DFT results

We ran MACE-MPA-0 (machine-learned potential) on Zn3CS (space group P3m1) and found that its cell volume per atom is 15.0 Å3/atom. When ordered WSe0.25Te1.75 (space group P3m1) is calculated with rev-vdW-DF2, the cell volume per atom is 24.8 Å3/atom.